Calculated properties

## Sc2C in P-3m1
revTPSS results
density of states within about 0.2 eV of the Fermi level: 0.851 states/eV per atom
mean Fermi velocity: 2.123 10⁵ m/s

## Zn2Cd3SSe4 in Imm2
Stillinger-Weber (force field) results
volume: 25.1 Å³ per atom

## AlBNP in Pmm2, -1.2% [001] uniaxial strain
DFT (r2SCAN) results
lattice constant a: 2.769 Å
lattice constant b: 3.380 Å
lattice constant c: 4.739 Å
density: 3.099 g/cm³
mean distance to the nearest neighbour: 1.791 Å
shortest distance from Al to its first shell of neighbours: 1.907 Å

## Bi2InSbTe6 in Cm
DFT (LDA) results
formation energy: -0.19 eV per atom

## BaGd2O3 in C2/m
PBEsol+U+SOC results
calculated band gap: 0.00 eV

## nickel selenide (NiSe) in Fm-3m
DFT (r2SCAN) results
calculated band gap: 0.00 eV

## Ru2IrAg in Pmmm
rev-vdW-DF2 results
density of states within about 0.2 eV of the Fermi level: 1.173 states/eV per atom
mean Fermi velocity: 3.431 10⁵ m/s

## GaAl2As2Sb in Imm2
PET-OMAD-S (machine-learned potential) results
bulk modulus: 60 GPa